{"formula": "glassy Zr0.44Mg0.31Hf0.25O1.381N0.206", "xc": "r2SCAN+rVV10", "remark": "a learned potential made the glass", "mass per unit volume [g/cm³]": 6.078, "modulus of elasticity in tension [GPa]": 144, "⟨CN_cation⟩": 5.80, "average bond length [Å]": 2.103, "ΔEf [eV atom⁻¹]": -3.22}
{"formula": "amorphous In48Sn25Ga18Al9 oxide", "xc": "r2SCAN+rVV10", "remark": "a learned potential made the glass", "mass per unit volume [g/cm³]": 6.262, "modulus of elasticity in tension [GPa]": 109, "⟨CN_cation⟩": 5.39, "average bond length [Å]": 2.062, "ΔEf [eV atom⁻¹]": -1.93}
{"formula": "glassy Hf0.63Zr0.25La0.12O0.95N0.66", "xc": "r2SCAN+rVV10", "remark": "a learned potential made the glass", "mass per unit volume [g/cm³]": 8.343, "modulus of elasticity in tension [GPa]": 142, "⟨CN_cation⟩": 6.00, "average bond length [Å]": 2.189, "ΔEf [eV atom⁻¹]": -2.84}
{"formula": "glassy 58Y2O3–42Ta2O5 (mol%)", "xc": "r2SCAN+rVV10", "remark": "a learned potential made the glass", "mass per unit volume [g/cm³]": 6.587, "modulus of elasticity in tension [GPa]": 107, "⟨CN_cation⟩": 6.36, "average bond length [Å]": 2.186, "ΔEf [eV atom⁻¹]": -3.52}
{"formula": "glassy Sb14Se86", "xc": "r2SCAN+rVV10", "remark": "a learned potential made the glass", "mass per unit volume [g/cm³]": 4.582, "modulus of elasticity in tension [GPa]": 14.4, "average bond length [Å]": 2.474, "ΔEf [eV atom⁻¹]": 0.00812}
{"formula": "glassy 52.7Bi2O3–47.3TiO2 (mol%)", "xc": "r2SCAN+rVV10", "remark": "a learned potential made the glass", "mass per unit volume [g/cm³]": 7.535, "modulus of elasticity in tension [GPa]": 63.9, "⟨CN_cation⟩": 5.45, "average bond length [Å]": 2.192, "ΔEf [eV atom⁻¹]": -2.02}
{"formula": "glassy 43.4SiO2–20.5Ta2O5–24.1TiO2–12ZrO2 (mol%)", "xc": "r2SCAN+rVV10", "remark": "a learned potential made the glass", "mass per unit volume [g/cm³]": 4.757, "modulus of elasticity in tension [GPa]": 80.4, "⟨CN_cation⟩": 4.90, "average bond length [Å]": 1.853, "ΔEf [eV atom⁻¹]": -3.09}
{"formula": "glassy 85.1HfO2–8Ta2O5–6.9Al2O3 (mol%)", "xc": "r2SCAN+rVV10", "remark": "a learned potential made the glass", "mass per unit volume [g/cm³]": 8.625, "modulus of elasticity in tension [GPa]": 150, "⟨CN_cation⟩": 6.14, "average bond length [Å]": 2.063, "ΔEf [eV atom⁻¹]": -3.56}
{"formula": "glassy Al0.5Ba0.24Si0.18La0.08O1.033N0.291", "xc": "r2SCAN+rVV10", "remark": "a learned potential made the glass", "mass per unit volume [g/cm³]": 4.013, "modulus of elasticity in tension [GPa]": 88.0, "⟨CN_cation⟩": 5.01, "average bond length [Å]": 2.209, "ΔEf [eV atom⁻¹]": -2.80}
{"formula": "amorphous Ta59W27Nb14 oxide", "xc": "r2SCAN+rVV10", "remark": "a learned potential made the glass", "mass per unit volume [g/cm³]": 6.630, "modulus of elasticity in tension [GPa]": 84.4, "⟨CN_cation⟩": 5.54, "average bond length [Å]": 1.930, "ΔEf [eV atom⁻¹]": -2.77}
{"formula": "a-Fe65Nb20Si15", "xc": "r2SCAN", "remark": "a learned potential made the glass", "mass per unit volume [g/cm³]": 7.485, "mean coordination number": 12.5, "average bond length [Å]": 2.656, "ΔEf [eV atom⁻¹]": -0.0390}
{"formula": "glassy Al0.63Ca0.17Zr0.12Si0.08O0.757N0.505", "xc": "r2SCAN+rVV10", "remark": "a learned potential made the glass", "mass per unit volume [g/cm³]": 3.376, "modulus of elasticity in tension [GPa]": 151, "⟨CN_cation⟩": 4.65, "average bond length [Å]": 2.003, "ΔEf [eV atom⁻¹]": -2.48}